According to r2SCAN+rVV10, a film of Mo (110) on Si-terminated 312 MAX-structured Ti<sub>3</sub>SiC<sub>2</sub> (0001) has a work of separation of 4.85 J/m², a W<sub>adh</sub> (upper limit 2 × metal surface energy) of 4.85 J/m², a Young contact angle θ<sub>Y</sub> of 64 deg and an interlayer distance at the interface of 2.01 Å.

At the r2SCAN+rVV10 with HSE06 band edges level, a film of tetragonal Mo<sub>5</sub>Si<sub>3</sub> (110) on hexagonal BeO (11-20) (remark: this method failed a lab check: a barrier's change between two metals on one substrate) shows an n-SBH of 4.56 eV and a p-SBH of 5.04 eV.

At the r2SCAN+rVV10 level, Fm-3m CaO(100) on Pmc21 AlInN2(010) [wurtzite (10-10)] shows a work of separation of 1.10 J/m², a minimum atom–atom distance between film and substrate of 2.23 Å and an interface dipole potential step ΔV of -1.93 eV.

At the r2SCAN with hybrid band edges level, amorphous Al0.8Y0.2O1.5 on GaN (remark: a learned potential made the glass; this method failed a lab check: barrier for electrons) shows an E<sub>c</sub>(insulator) - E<sub>c</sub>(semiconductor) of 2.196 eV.

At the r2SCAN+rVV10 with HSE06 band edges level, Imma Zn2SnO4(001) [spinel (100)] on P42/mnm MgF2(110) shows an E<sub>v</sub>(film) - E<sub>v</sub>(substrate) of 3.95 eV and an E<sub>c</sub>(film) - E<sub>c</sub>(substrate) of -2.87 eV.

At the r2SCAN+rVV10 with HSE06 band edges level, an orthorhombic Ba<sub>2</sub>ZnSb<sub>2</sub> (110)/trigonal CuScS<sub>2</sub> (11-20) stack shows an E<sub>v</sub>(film) - E<sub>v</sub>(substrate) of 1.36 eV and an E<sub>c</sub>(film) - E<sub>c</sub>(substrate) of 0.13 eV.

At the r2SCAN+rVV10 level, the hexagonal WSe<sub>2</sub> (0001)/stannite-type Cu<sub>2</sub>CdGeTe<sub>4</sub> (110) interface shows a work of separation of 0.22 J/m², a minimum atom–atom distance between film and substrate of 2.47 Å and an interface dipole potential step ΔV of -0.59 eV.

At the r2SCAN+rVV10 level, the trigonal Sb<sub>2</sub>Te (0001)/trigonal SrMg<sub>2</sub>N<sub>2</sub> (0001) interface (remark: this method failed a lab check: work of separation) shows a work of separation of 0.50 J/m².

At the r2SCAN+rVV10 level, the tetragonal AlInAs<sub>2</sub> (100) [zincblende (110)]/SiC (100) [F-43m] interface shows a minimum atom–atom distance between film and substrate of 1.83 Å.

At the r2SCAN+rVV10 level, a film of Au (111) on Ti-terminated aluminium diboride-structured TiB<sub>2</sub> (0001) shows a work of separation of 4.63 J/m², a Young contact angle θ<sub>Y</sub> of 0 deg and an interlayer distance at the interface of 2.11 Å.

At the r2SCAN+rVV10 level, the CsCl-type HoRh (110)/tetragonal Si<sub>3</sub>Ge (112) [diamond structure (110)] interface shows a minimum atom–atom distance between film and substrate of 2.38 Å and an interface dipole potential step ΔV of -1.12 eV.

According to HSE06, Ga_Si substitutional impurity at the CoSi<sub>2</sub>(110)∥Si(110) interface (areal density 1.59 × 10¹⁴ cm⁻²) (remark: the contact is strongly strained; an idealized interface; the same calculation in r2SCAN failed its lab check) has a ΔE vs. main interface site (Si site, Si interior) of 0.88 eV, an E(Si site, 3rd atomic layer of Si) − E(main interface site) of 0.51 eV, a relative energy E<sub>rel</sub> on a lattice site in the 1st atomic plane of Si (main interface site taken as zero) of 0.00 eV and an energy at the Si site in bulk CoSi<sub>2</sub> relative to the main interface site of 0.62 eV.

According to r2SCAN, diamond (100) with a CaSn<sub>3</sub> overlayer has an interface energy E<sub>int</sub> of 3.84 J/m².

At the r2SCAN+rVV10 with HSE06 band edges level, I-43d Sc4C3(100) on Pbca HfO2(010) shows an E<sub>v</sub>(film) - E<sub>v</sub>(substrate) of 5.32 eV and an E<sub>c</sub>(film) - E<sub>c</sub>(substrate) of 0.28 eV.

According to r2SCAN+rVV10 with HSE06 band edges, a film of Cu (111) on olivine-structured Mg<sub>2</sub>SiO<sub>4</sub> (100) has an n-SBH of 3.62 eV.

At the r2SCAN+rVV10 with HSE06 band edges level, a film of face-centered cubic Al (111) on tetragonal Ba<sub>2</sub>HfS<sub>4</sub> (001) (remark: this method failed a lab check: a barrier's change between two metals on one substrate) shows an n-SBH of -0.51 eV and a p-SBH of 2.13 eV.